Formula; Symmetry; System; Theory; Remark; Result
C6O2F4; P21/c; As on F's site; r2SCAN+rVV10, against HSE06's band edges; -; "donor depth below Ec 1.26 eV; deepest defect level measured from the nearest band edge 1.26 eV"
Er1 Rb1 Se3 Zn1; Cmcm; bismuth-on-selenium substitution; r2SCAN+rVV10, against HSE06's band edges; 4f levels left out; "donor depth below Ec 2.18 eV; energy of the defect's acceptor level (E_VBM = 0) 1.67 eV; deepest defect level measured from the nearest band edge 1.37 eV"
As1 In1 Se3; Cmc21; iron in an interstitial position; r2SCAN+rVV10, against HSE06's band edges; -; "donor depth below Ec 0.30 eV; energy of the defect's acceptor level (E_VBM = 0) 0.92 eV; deepest defect level measured from the nearest band edge 0.58 eV"
Ca6Ge2O; P21/c; interstitial Ni; r2SCAN, against HSE06's band edges; -; "donor depth below Ec 0.64 eV; deepest defect level measured from the nearest band edge 0.20 eV"
ordered Ge0.1875Si0.8125; P1; iridium-on-germanium substitution; r2SCAN, against HSE06's band edges; -; "donor depth below Ec 0.51 eV; energy of the defect's acceptor level (E_VBM = 0) 0.92 eV; deepest defect level measured from the nearest band edge 0.51 eV"
Ag1 In1 S2; Pna21; nickel-on-indium substitution; r2SCAN, against HSE06's band edges; -; "donor depth below Ec 1.36 eV; energy of the defect's acceptor level (E_VBM = 0) 0.95 eV; deepest defect level measured from the nearest band edge 0.66 eV"
Cu2GaAlS4; I-4; interstitial Fe; r2SCAN, against HSE06's band edges; -; "donor depth below Ec 1.04 eV; deepest defect level measured from the nearest band edge 1.04 eV"
In1 O6 Y3; R-3; hydrogen in an interstitial position; r2SCAN, against HSE06's band edges; -; "donor depth below Ec 1.59 eV; deepest defect level measured from the nearest band edge 1.59 eV; energy of the defect's acceptor level (E_VBM = 0) 3.61 eV; formation energy of interstitial H⁺ with the Fermi level at the valence band maximum (H2 gas reference) -1.74 eV"
SnWO4; Pnna; interstitial Ni; r2SCAN, against HSE06's band edges; -; "donor depth below Ec 0.24 eV; deepest defect level measured from the nearest band edge 0.77 eV"
α-quartz SiO2; -; copper-on-silicon substitution; r2SCAN, against HSE06's band edges; -; "donor depth below Ec 7.41 eV; energy of the defect's acceptor level (E_VBM = 0) 2.50 eV; deepest defect level measured from the nearest band edge 2.86 eV; defect luminescence band maximum 4.04 eV; classical capture barrier 4.65 eV"
ordered AlSb0.5P0.5; I-42d; lithium in an interstitial position; a hydrogen-like model (on r2SCAN's band mass); a hydrogen-like estimate; "donor depth below Ec 0.04 eV; deepest defect level measured from the nearest band edge 0.04 eV"
Y3AlO6; Cmc21; interstitial S; r2SCAN, against HSE06's band edges; -; "donor depth below Ec 3.99 eV; energy of the defect's acceptor level (E_VBM = 0) 3.61 eV; deepest defect level measured from the nearest band edge 2.46 eV"
I1 Pb2 Sb1; R-3m; copper in an interstitial position; a hydrogen-like model (on r2SCAN+rVV10's band mass); a hydrogen-like estimate; "donor depth below Ec 0.00 eV; deepest defect level measured from the nearest band edge 0.00 eV"
Zn2TiO4; Imma; Cl on O's site; r2SCAN, against HSE06's band edges; -; "donor depth below Ec 0.43 eV; deepest defect level measured from the nearest band edge 0.43 eV"
Cu3 Ga1 In2 Se6; C2; chromium-on-copper substitution; r2SCAN, against HSE06's band edges; -; "donor depth below Ec 0.25 eV; deepest defect level measured from the nearest band edge 0.25 eV; defect luminescence band maximum 0.64 eV; classical capture barrier 1.58 eV"
Ba2 Ca1 O3; P-3m1; silver in an interstitial position; a hydrogen-like model (on r2SCAN's band mass); a hydrogen-like estimate; donor depth below Ec 0.01 eV